Crystal; Symmetry; Case; Theory; Remark; Result
monoclinic trisilver tetroxide (010) surface; P21/c, No. 14; 13.8-Å-thick slab; vdW-DF-C09; -; density of states within about 0.2 eV of the Fermi level 0.533 states/eV per atom
orthorhombic ScIn2Al2N5; Imm2, No. 44; Pb_Al defect, 1/10 substitution; PBEsol; -; substitution energy 4.98 eV
Mg3PdAl3SnGe; P-6; -; vdW-DF3-opt2; -; energy of formation -0.33 eV per atom
tetragonal WPd6Zn; P4/mmm, No. 123; Au_Pd defect (next to 8 Pd, 2 W and 2 Zn), 1/24 substitution; HSE12s; -; density of states within about 0.4 eV of the Fermi level 0.344 states/eV per atom
hexagonal Au2InSn3; P-6m2, No. 187; Sb_Sn defect (site 4 of 4), 1/18 substitution; r2SCAN; doubtful; substitution energy 0.19 eV
tetragonal KNaMg2Bi2; P4mm, No. 99; As_Bi defect (site 1 of 2), 1/8 substitution; BLYP; -; "theoretical widest gap near the Fermi level 0.322 eV; theoretical gap between filled and empty levels 0.322 eV"
avogadrite (potassium borofluoride); Pnma, No. 62; (100) face, 13.0-Å-thick slab; vdW-DF3-opt2; -; electron affinity 1.35 eV
YScAu2Ga2; P-3m1; -; SevenNet-0 (machine-learned potential); -; energy of formation -0.80 eV per atom
trigonal Ag2CuAl9; P-3, No. 147; Ag_i^{×} defect, relative to the pure elements, supercell of 36 atoms; r2SCAN; -; defect formation energy 0.94 eV
rhombohedral La4AuAg2Ga (10-10) surface; R-3m, No. 166; 7.6-Å-thick slab; PBEsol; -; work function 3.03 eV
orthorhombic Zr3CoSi2; Pnma, No. 62; -; PBEsol; -; energy of formation -0.83 eV per atom
hexagonal CaAuSb (10-10) surface; P63mc, No. 186; 12.1-Å-thick slab; PBEsol; -; electron affinity 3.91 eV
orthorhombic SrZn2InGa; Imm2, No. 44; -; r2SCAN; -; density of states within about 0.2 eV of the Fermi level 0.325 states/eV per atom
monoclinic In2TaNbO8; C2, No. 5; -; PBEsol; -; energy of mixing from InTaO4 and InNbO4 in the C2 structure 0.378 meV/atom
Bi2OSF2; Pmc21; -; r2SCAN; -; hole mass (harmonic mean over directions) 1.536 m_e
rhombohedral Pt2PdSi4 (11-20) surface; R-3m, No. 166; 9.6-Å-thick slab; PBEsol; -; work function 4.87 eV
monoclinic SrTeF6; C2/m, No. 12; -; PBEsol; -; energy of formation -2.78 eV per atom
monoclinic MoPt4Ni3; C2/m, No. 12; Pt_Ni^{×} defect (next to 4 Ni and 8 Pt), simulation box of 32 atoms; r2SCAN; -; "density of states within about 0.4 eV of the Fermi level 0.990 states/eV per atom; spin polarisation near the Fermi level -25.95 %; largest spin moment on one atom 1.027 μB"
2H-cadmium diiodide; -; ultrathin sheet, number of layers: 4; LDA+SOC; -; electron affinity 4.24 eV
ScHf5Si4; P4/m; -; r2SCAN; -; density of states within about 0.4 eV of the Fermi level 0.668 states/eV per atom
orthorhombic Zn2AlNO2 (100) surface; Cmc21, No. 36; 9.5-Å-thick slab; PBEsol; -; electron affinity 3.75 eV
A-type diterbium trioxide; -; -; PBEsol+SOC; -; "density of states within about 0.2 eV of the Fermi level 2.611 states/eV per atom; largest spin moment on one atom 5.750 μB; largest orbital moment on one atom, in size 1.615 μB"
MgTi4Rh5; P4/mmm; -; HSE06; doubtful: it includes the strain energy of another functional's geometry; energy of formation -0.93 eV per atom
monoclinic Nb6Si5; C2/c, No. 15; V_Si^{×} defect (next to 8 Nb and 2 Si), simulation box of 44 atoms; BEEF-vdW; -; density of states within about 0.4 eV of the Fermi level 0.565 states/eV per atom
monoclinic Cd2SnBr6; C2/m, No. 12; -; SOGGA; -; mean electron mass 0.56 electron masses
NiAsS; Pca21; (100) surface, 11.2 Å film; PET-OMat-S (machine-learned potential); -; surface energy 0.44 J/m²
monoclinic Pb6S5 (110) surface; C2/m, No. 12; 5.9-Å-thick slab; N12; -; work function 2.71 eV
rhombohedral Mn2Cr3GaS8; R-3m, No. 166; -; WC; -; largest spin moment on one atom 4.371 μB
orthorhombic YbPtGe (001) surface; Pnma, No. 62; 14.9-Å-thick slab; HSE06; doubtful; density of states within about 0.2 eV of the Fermi level 0.422 states/eV per atom
tetragonal RuCo4InGa2; I4/mmm, No. 139; -; r2SCAN; -; "density of states within about 0.4 eV of the Fermi level 0.739 states/eV per atom; spin polarisation near the Fermi level -18.54 %; largest spin moment on one atom 1.396 μB"
gadolinium monophosphide; -; (001)-cut slab, about 8 Å thick, with zirconium in place of the outermost gadolinium; PBEsol; -; "mean distance to the nearest neighbour 2.643 Å; height between the outermost atoms 5.607 Å; distance from a replaced site to the nearest atom of the rest of the film 2.482 Å"
Sc5Ru4Ga; P4/mmm; neutral Sc vacancy (site 3 of 3), 40-atom cell, from the pure elements; PET-OMAD-S (machine-learned potential); -; defect formation energy 3.53 eV